- H-terminated Si$_{0.5}$Ge$_{0.5}$(100)-(2×1) (one H per dimer atom), gain peak (mostly the umbrella of CH3 bonded to Si) in the infrared difference spectrum (after less before, reacting groups only, field normal to the surface, 20 cm-1 line width) of the step Si-H* + SiMe3(NMe2) → Si-SiMe3* + HNMe2, supercell cross-section 1.2 nm²: r2SCAN+rVV10 (remark: not checked against measurements; this method's intensities are noisy on Si and Ge, and weak ones by twofold or more; one random arrangement of the alloy; the product may have lower forms) infrared intensity per cell of a single line as high as the gain peak 4.8 km/mol
- Si(110) slab with H atoms on the remaining surface sites, gain peak (mostly the Si-H stretch of SiH bonded to three Si) in the infrared difference spectrum (after less before, reacting groups only, field normal to the surface, 20 cm-1 line width) of the step SiH2Cl* → SiH* + HCl(g) (at two bonded surface atoms (Si-SiH2Cl and Si-H)), supercell cross-section 1.3 nm²: r2SCAN+rVV10 (remark: not checked against measurements; this method's intensities are noisy on Si and Ge, and weak ones by twofold or more; the product may have lower forms) infrared intensity per cell of a single line as high as the gain peak 1.5 km/mol
- hydroxylated alpha-Al$_2$O$_3$ (0001) carrying 15.3 × 10¹⁴ bridging OH/cm², gain peak (mostly the O-H stretch of weakly hydrogen-bonded OH bonded to two Al) in the infrared difference spectrum (after less before, reacting groups only, field normal to the surface, 20 cm-1 line width) of the step O-H* + SiCl4 → O-SiCl3* + HCl, supercell cross-section 1.4 nm²: r2SCAN+rVV10 (remark: not checked against measurements; the product may have lower forms) infrared intensity per cell of a single line as high as the gain peak 90 km/mol
- α-cristobalite SiO$_2$(101) surface with 4.9 NH$_2$/nm², gain peak (mostly the umbrella of CH3 bonded to Si) in the infrared difference spectrum (after less before, reacting groups only, field normal to the surface, 20 cm-1 line width) of the step N-H* + SiMe3(NMe2) → N-SiMe3* + HNMe2, supercell cross-section 1.6 nm²: r2SCAN+rVV10 (remark: not checked against measurements; one of several forms of this termination; the product may have lower forms) infrared intensity per cell of a single line as high as the gain peak 23 km/mol
- (0001)-oriented β-Si$_3$N$_4$ with 6.0 NH$_2$ and 6.0 NH surface species per nm², gain peak (mostly the N-H stretch of weakly hydrogen-bonded NH2 bonded to Hf and Si; the lower in wavenumber of 2 such) in the infrared difference spectrum (after less before, reacting groups only, field normal to the surface, 20 cm-1 line width) of the step N-HfCl3* + NH3 → N-HfCl2(NH2)* + HCl (earlier: HfCl4 binds at N-H and loses Cl as HCl), supercell cross-section 1.5 nm²: r2SCAN+rVV10 (remark: not checked against measurements; the product may have lower forms) infrared intensity per cell of a single line as high as the gain peak 27 km/mol
- Ge(100)-(2×1):H,OH (one of each per dimer, OH at the same end of every dimer in a row), gain peak (mostly the O-H stretch of OH bonded to Ge) in the infrared difference spectrum (after less before, reacting groups only, field normal to the surface, 20 cm-1 line width) of the step O-H* + SiMe3(NMe2) → O-SiMe3* + HNMe2, supercell cross-section 1.3 nm²: r2SCAN+rVV10 (remark: not checked against measurements; this method's intensities are noisy on Si and Ge, and weak ones by twofold or more; the product may have lower forms) infrared intensity per cell of a single line as high as the gain peak 16 km/mol
- (10$\bar{1}$0) surface of AlN with one NH$_2$ group bonded to each outermost aluminum and one hydrogen atom to each outermost nitrogen, gain peak (mostly the antisymmetric deformation of CH3 bonded to N; the higher in wavenumber of 2 such) in the infrared difference spectrum (after less before, reacting groups only, field normal to the surface, 20 cm-1 line width) of the step N-H* + Hf(NMe2)4 → N-Hf(NMe2)3* + HNMe2, supercell cross-section 0.9 nm²: r2SCAN+rVV10 (remark: not checked against measurements; noisy force constants; the product may have lower forms) infrared intensity per cell of a single line as high as the gain peak 6.2 km/mol
- hydroxyl-terminated monoclinic HfO$_2$($\bar{1}$11) with 2.3 terminal and 2.3 bridged OH per nm², gain peak (mostly the O-H stretch of hydrogen-bonded OH bonded to two Hf) in the infrared difference spectrum (after less before, reacting groups only, field normal to the surface, 20 cm-1 line width) of the step O-H* + HfCl4 → O-HfCl3* + HCl, supercell cross-section 1.3 nm²: r2SCAN+rVV10 (remark: not checked against measurements; the product may have lower forms) infrared intensity per cell of a single line as high as the gain peak 28 km/mol